Simulation summary

| Crystal | Symmetry | System | Functional | Remark | Highest zone-center phonon frequency [cm-1] |
|---|---|---|---|---|---|
| tetragonal Mn-Fe-Ni compound Mn3FeNi2 | P4/mmm | biaxially strained by +3% in the (110) plane, cell otherwise fixed | MEAM (force field) | without LO-TO splitting | 290 |